r²SCAN predicts that an O atom (bonded to 2 In and 1 Zn; 2.51 Å from the defect) at an O vacancy holding two H (charge +2; as one H on metal and a hydroxyl; the missing O was bonded to 2 In and 1 Zn; nearest metals In at 2.1 Å, Zn at 2.1 Å, In at 2.2 Å, Ga at 2.9 Å and Zn at 3.4 Å) in amorphous InGaZnO4 cooled from the melt at 3 K/ps (remark: not checked against measurements; a learned potential made the glass; without the cell's charged background, about 0.2 eV higher per unit of positive charge; with the core hole its sign may differ) has an initial-state ΔBE(O 1s) vs. the O mean in the defect-free film of -0.06 eV and an O 1s binding energy shift in the initial-state approximation, relative to the same atom without the defect of 0.08 eV.